Simulation summary

Within r2SCAN+rVV10, KSr2SbBr8 (P2/m) is found to have a formation energy of -1.70 eV per atom.